We ran rev-vdW-DF2 on the elementary step CH2C* → CH2* + C* on RuAl(110) with mixed Al/Ru termination (remark: not checked against measurements) and found that its reaction energy (each species adsorbed separately) is 0.17 eV. We ran rev-vdW-DF2 on r²SCAN+rVV10 geometries on the reaction Al-O + HCl → Al-Cl + H-O of one molecule with one Al-O bond in Al2SiO5 glass (for a single typical 1.81 Å bond, target Al 4-fold coordinated by O, leaving O attached to 1 Si and 2 Al at 112° and 122° to the bond) (remark: the same calculation in r2SCAN+rVV10 missed its lab check on reaction energies; a learned potential made the glass; other bonds change too; the search is unsure in glasses with a metal) and found that its reaction energy (from the free gas and the empty glass, negative if favourable) is 1.36 eV. We ran rev-vdW-DF2 on CH3CH2CH2C(ads) → CH3CH2CHC(ads) + H(ads) on C54-TiSi2(131) (Si/Ti termination, a < b < c) (remark: not checked against measurements) and found that its reaction energy (each species adsorbed separately) is 0.14 eV. When the reaction O-BEt2* + O3 → O-BEt(OOOEt)* (oxidant's insertion; following O-H* + BEt3 → O-BEt2* + C2H6; the grafted B is bonded to one O of the surface) on SiO2(101) surface (α-cristobalite) bearing 4.9 OH/nm² as single silanols (cell cross-section 1.63 nm² parallel to the surface) is calculated with RPBE//r²SCAN+rVV10 (remark: not checked against measurements), the reaction energy (from the separated reactants to the product) is -2.76 eV. When the reaction B(C2H5)3(g) + H* → B(C2H5)2* + C2H6(g) (exchange with a surface group; the molecule's C atom bonds to the surface group's H atom, and the rest of the molecule stays on the surface) at a surface N adatom on H-covered AlN(0001)-2×2 with N adatoms (calculated in a cell of 1.00 square nanometers) is calculated with r²SCAN+rVV10 (remark: not checked against measurements), the reaction energy (from the separated reactants to the separated products) is -1.28 eV, the reaction energy (from the separated reactants to the adsorbed products, before desorption) is -1.62 eV and the desorption energy of the gaseous product is 0.34 eV. When the O-transfer step from adsorbed CF3C(O)2CC(CF3)O to the Ir(100) surface, CF3C(O)2CC(CF3)O* → CF3C(O)CC(CF3)O* + O* is calculated with RPBE//rev-vdW-DF2 (remark: not checked against measurements), the reaction energy (each species adsorbed separately) is -0.59 eV. We ran optB88-vdW//rev-vdW-DF2 on the reaction Si3H8* → SiH3SiH2* + SiH3* on Si-terminated MnP-type RhSi(011) (axes b < a < c) precovered with 4.4 CH2CHCH2 per nm² (1.58 nm² of surface per periodic cell) (remark: not checked against measurements; the layer rearranges into a higher form than its reference, and a lower one may exist) and found that its reaction energy (each species adsorbed separately) is -0.84 eV. We ran r²SCAN+rVV10//rev-vdW-DF2 on SiF3N(CH3)2* dissociation into N(CH3)2* and SiF3* on the Co/Si-terminated CoSi2(110) surface (remark: not checked against measurements) and found that its reaction energy (each species adsorbed separately) is -0.88 eV.